Computed values

## orthorhombic Y2ZnN [Cmcm, no. 63]
DFT-r2SCAN results
formation enthalpy: -1.09 eV per atom